Simulation summary

1. Co (P63/mmc), cleavage through a sheet of Al on Co sites in the (0001) plane, 4.78 Al per nm² or 1 per 4 primitive cells of the plane, neutral cell, cut between atomic planes 1.98 Å apart: DFT (PBEsol) rigid-body separation energy E_sep at a crack opening of 2.2 Å 4.489 J/m^2, rigid separation energy in the large-separation limit 4.819 J/m^2
2. copper (Fm-3m), brittle cleavage on a (111) plane containing an interstitial oxygen layer, 4.52 O per nm² or 1 per 4 primitive cells of the plane, neutral cell, cut between atomic planes 2.06 Å apart: DFT (r2SCAN) rigid-body separation energy E_sep at a crack opening of 0.25 Å 0.191 J/m^2, rigid-body separation energy E_sep at a crack opening of 0.45 Å 0.483 J/m^2, rigid-body separation energy E_sep at a crack opening of 0.49 Å 0.546 J/m^2, rigid-body separation energy E_sep at a crack opening of 0.65 Å 0.791 J/m^2, rigid-body separation energy E_sep at a crack opening of 0.9 Å 1.131 J/m^2, rigid-body separation energy E_sep at a crack opening of 1.4 Å 1.604 J/m^2
3. Al (Fm-3m), cleavage through a sheet of Hf on Al sites in the (111) plane, 3.63 Hf per nm² or 1 per 4 primitive cells of the plane, neutral cell, cut between atomic planes 2.30 Å apart: DFT (r2SCAN) rigid-body separation energy E_sep at a crack opening of 2.2 Å 1.902 J/m^2, rigid separation energy in the large-separation limit 2.125 J/m^2
4. silicon (Fd-3m), decohesion at a (111) layer of sulfur atoms substituting for silicon, 1.95 S per nm² or 1 per 4 primitive cells of the plane, neutral cell, cut between atomic planes 2.36 Å apart: DFT (r2SCAN) rigid-body separation energy E_sep at a crack opening of 0.25 Å 0.274 J/m^2, rigid-body separation energy E_sep at a crack opening of 0.45 Å 0.693 J/m^2, rigid-body separation energy E_sep at a crack opening of 0.54 Å 0.897 J/m^2, rigid-body separation energy E_sep at a crack opening of 0.65 Å 1.146 J/m^2, rigid-body separation energy E_sep at a crack opening of 0.9 Å 1.677 J/m^2, rigid-body separation energy E_sep at a crack opening of 1.4 Å 2.463 J/m^2
5. ruthenium (P6_3/mmc), decohesion at a (0001) layer of aluminum atoms substituting for ruthenium, 3.95 Al per nm² or 1 per 4 primitive cells of the plane, neutral cell, cut between atomic planes 2.13 Å apart: DFT (r2SCAN) rigid-body separation energy E_sep at a crack opening of 0.25 Å 0.444 J/m^2, rigid-body separation energy E_sep at a crack opening of 0.45 Å 1.120 J/m^2, rigid-body separation energy E_sep at a crack opening of 0.53 Å 1.407 J/m^2, rigid-body separation energy E_sep at a crack opening of 0.65 Å 1.836 J/m^2, rigid-body separation energy E_sep at a crack opening of 0.9 Å 2.672 J/m^2, rigid-body separation energy E_sep at a crack opening of 1.4 Å 3.915 J/m^2
6. titanium nitride (Fm-3m), cleavage along the (210) plane, cut between atomic planes 0.95 Å apart, with Ti and N outermost on both sides: DFT (r2SCAN) (remark: r2SCAN probably overstates the clean faces' magnetism) rigid-body separation energy E_sep at a crack opening of 0.15 Å 0.209 J/m^2, rigid-body separation energy E_sep at a crack opening of 0.3 Å 0.691 J/m^2, rigid-body separation energy E_sep at a crack opening of 0.45 Å 1.284 J/m^2, rigid-body separation energy E_sep at a crack opening of 0.49 Å 1.448 J/m^2, rigid-body separation energy E_sep at a crack opening of 0.6 Å 1.896 J/m^2, rigid-body separation energy E_sep at a crack opening of 0.8 Å 2.653 J/m^2